Calculated properties

| Compound | Symmetry | Case | Method | Remark | Result |
|---|---|---|---|---|---|
| monoclinic HfO₂ | - | Sc dopant on a Hf site paired with a Si dopant on a Hf site, charge 0, spin 1/2, about C1 symmetry, nucleus: O with 1 Si at 1.83 Å and 2 Hf at 2.11 Å, 2.48 Å from the atom with the most spin | HSE06 | a lower, rearranged state exists | isotropic ¹⁷O hyperfine coupling a -2.91 MHz; axial ¹⁷O hyperfine coupling b (A∥ = a + 2b) -3.22 MHz; quadrupole coupling eQVzz/h of ¹⁷O -2.87 MHz; field-gradient asymmetry η 0.81; net spin on the atom (in its Voronoi cell) 0.016 electrons; net p spin on the atom (in its PAW sphere) 0.014 electrons |
| α-Al2O3 | R-3c | C on Al's site next to La on Al's site, charge -2, spin 1/2, about C1 symmetry, nucleus: O with 1 C at 1.43 Å and 3 Al at 1.89 to 2.07 Å, 1.43 Å from the atom with the most spin | r2SCAN on HSE06 geometries | in a test radical the isotropic part was over 25% off the all-electron value | isotropic ¹⁷O hyperfine coupling a -22.5 MHz; axial ¹⁷O hyperfine coupling b (A∥ = a + 2b) -9.64 MHz |